Simulation summary

At the PBE level, SrHfO₃ (strontium hafnate) (space group Imma, no. 74) (biaxially strained by -3% in the (001) plane) shows a conduction-band effective mass of 0.58 m0.
According to PBEsol+U, LaBiGa₂O₆ (space group R32, no. 155) has a conduction-band effective mass of 0.40 m0.